Q: What does MS-PBEl give for a (100)-cut slab of manganese aluminum (MnAl) (thickness ≈ 8 Å, indices referred to the ordered cell)?
A: The magnetic moment per atom is 1.3 μB per atom.

Task: estimate the TM result for an As dopant on a Si site in Ca3Pt4Si2 in C2/m (1 out of 6) (remark: doubtful: it includes the strain energy of another functional's geometry).
Answer: energy of substitution 0.2 eV

Task: estimate the GGA-PBEsol result for the (110) surface of tetrataenite (FeNi) (film thickness 5.2 Å).
Answer: E_vac − E_F 4.8 eV

Q: What does r²SCAN give for neutral S on the Cu site in Tl2Cu2ZrS4 in C2/m (calculated in a cell of 27 atoms) (remark: doubtful: the moment doesn't fit the electron count, so bands are partly filled on this k-mesh)?
A: The total spin magnetic moment of the cell is 0.569 μB and the maximum local spin moment is 0.062 μB.

Q: What does BEEF-vdW give for a neutral vacant N site (site 1 of 3) in Ta4Nb4CN3 in P3m1 (relative to the pure elements, supercell of 48 atoms) (remark: doubtful: it includes the strain energy of another functional's geometry)?
A: The formation enthalpy is 2.5 eV.

Task: estimate the PET-OMat-S (machine-learned potential) result for La4PdPt3Ge4N4 in I-42m.
Answer: shear sound speed (polycrystalline) 2.146 km s⁻¹ and θ_D from the mean sound velocity 274.8 K

Task: estimate the DD-RSH-CAM result for a neutral vacant Rh site in YRhF6 in R-3 (calculated in a cell of 32 atoms).
Answer: calculated energy separation between the highest filled and lowest empty states 5.244 eV, total spin magnetic moment of the cell 3 μB and maximum local spin moment 0.879 μB

Task: estimate the MACE-MPA-0 (machine-learned potential) result for neutral P on the Zn site in AcZn2PN4 in I-42m (relative to the pure elements, supercell of 32 atoms).
Answer: formation enthalpy 1.5 eV

Q: What does r²SCAN give for Al substituting for Ni in BaSrNiMoO6 in F-43m (1 in 4)?
A: The total spin magnetic moment of the cell is 7 μB and the maximum local spin moment is 1.678 μB.

Task: estimate the GGA-PBEsol result for cubic KSF in Fm-3m.
Answer: effective mass of electrons 0.56 m0

Q: What does GGA-PBEsol give for a Mg dopant on a Ti site in TiWRu3Co3 in P-4m2 (1 out of 4)?
A: The energy of substitution is 2.2 eV.

Q: What does r²SCAN+D4 give for the (010) surface of CdZn2Te3 in Imm2 (film thickness 6.6 Å)?
A: The ionization energy is 5.5 eV.

Task: estimate the GGA-PBEsol result for In2Cu2Hf3Se8 in P-1.
Answer: unit-cell parameter a 3.739 angstrom, cell parameter along the b axis 7.353 angstrom and length of lattice vector c 13.13 angstrom

Q: What does GGA-PBEsol give for CoCu2Al4 in Cm?
A: The lowest zone-centre optic mode frequency (negative when imaginary) is 87.13 cm-1.

Task: estimate the PET-MAD-S 1.6 (machine-learned potential) result for the (100) surface of Cs2CdGeTe4 in I-42m (film thickness 4.5 Å).
Answer: surface energy σ 0.2 J/m²

Task: estimate the HSE result for neutral Te on the Se site (next to 3 Cd and 1 Hg) in Cd2HgSe2Te in Cm (calculated in a cell of 36 atoms).
Answer: mean outward NN displacement Δr around the defect 0.128 angstrom and maximum change in position of a host atom 0.144 angstrom

Q: What does r²SCAN give for Ni5Cu2 in C2/m (remark: doubtful)?
A: The heat of formation is 0.0 eV atom⁻¹.

Task: estimate the HISS+SOC result for the (100) surface of TaW3 in Immm (film thickness 9.5 Å).
Answer: mean density of states in a window of roughly ±0.2 eV centred on E_F 0.426 states/eV per atom

Task: estimate the HSE result for a Hg dopant on an Ag site in Cs4AgI3 in Cmmm (1 out of 4).
Answer: unit-cell parameter a 11.06 angstrom, cell parameter along the b axis 15.62 angstrom, length of lattice vector c 5.570 angstrom, average distance from the dopant site to its 6 nearest neighbors 4.024 angstrom and lattice volume change on a per-atom basis 0.483 %

Q: What does optB88-vdW give for Sc substituting for Ta in Ba2LaTaO6 in C2/m (1 in 4)?
A: The calculated maximum gap around the Fermi energy is 3.384 eV and the calculated energy separation between the highest filled and lowest empty states is 0.000 eV.

Q: What does HISS give for Fe substituting for Cu in Cu2CdSnTe4 in I-42m (1 in 8) (remark: doubtful)?
A: The calculated maximum gap around the Fermi energy is 1.072 eV.

Q: What does r²SCAN+rVV10 give for a neutral vacant Si site (4-fold site) in Zr3Ni2Si4 in C2/m (relative to the pure elements, supercell of 27 atoms)?
A: The formation enthalpy is 3.3 eV.

Q: What does BEEF-vdW give for the (101) surface of Sc2Pt2In in P4/mbm (film thickness 12.1 Å)?
A: The E_vac − E_F is 3.7 eV.

Task: estimate the HSE result for the (11-20) surface of iridium(III) fluoride (IrF3) in R-3c (film thickness 9.9 Å).
Answer: surface energy σ 1.3 J/m²

Q: What does LDA give for NiTeS2 in R-3m?
A: The mean density of states in a window of roughly ±0.2 eV centred on E_F is 0.716 states/eV per atom and the average electron speed at the Fermi level is 5.141 10⁵ m/s.

Task: estimate the r²SCAN result for the (100) surface of V5Mo2 in C2/m (4.5 Å film).
Answer: mean density of states in a window of roughly ±0.2 eV centred on E_F 1.217 states/eV per atom

Task: estimate the RS-DDH result for a neutral In vacancy (site 2 of 2) in RbScIn2Cl6 in R3 (30-atom cell).
Answer: calculated energy separation between the highest filled and lowest empty states 2.189 eV, total spin magnetic moment of the cell 1 μB and maximum local spin moment 0.391 μB

Task: estimate the HSE result for the (010) surface of MgCd2ZnO4 in C2/m (film thickness 6.3 Å).
Answer: calculated minimum vertical band gap 1.444 eV

Q: What does r²SCAN give for Br substituting for O in delafossite AgAlO2 in R-3m (1 in 14) (remark: doubtful)?
A: The energy of substitution is 5.3 eV.

Task: estimate the r²SCAN result for As substituting for Al (next to 9 Al and 3 Mo) in MoAl5 in R-3c (1 in 40).
Answer: unit-cell parameter a 4.904 angstrom, length of lattice vector c 26.27 angstrom, average distance from the dopant site to its 12 nearest neighbors 2.798 angstrom and lattice volume change on a per-atom basis 0.292 %

Task: estimate the GGA-PBEsol result for the (110) surface of Hf2MnRh in P4/mmm (film thickness 11.2 Å).
Answer: magnetic moment per atom 0.2 μB per atom

Q: What does GGA-PBEsol give for Pd2Ni2AgIn5 in P3m1?
A: The mean density of states in a window of roughly ±0.2 eV centred on E_F is 0.421 states/eV per atom, the Voigt–Reuss–Hill shear modulus is 40.01 GPa, the polycrystalline Young's modulus (Hill) is 107.2 GPa, the C11 is 159.9 GPa, the C12 is 94.55 GPa and the C13 is 71.76 GPa.